Computed values

BaSrNiWO$_{6}$ in P4/nmm, #129
functional: r²SCAN+U
calculated band gap: 3.47 eV

Zr2GaN in P63/mmc, neutral Ga vacancy
functional: r²SCAN
change of the net moment by a vacancy: 1.45 μB

Ti6IrZn in Pm-3, (111) surface
functional: r²SCAN
surface energy: 2.01 J/m2

PbFCl-type SrClF
functional: r²SCAN+rVV10
density: 4.05 g/cm³
energy above competing phases: -63 meV/atom
cohesive energy: 5.04 eV/atom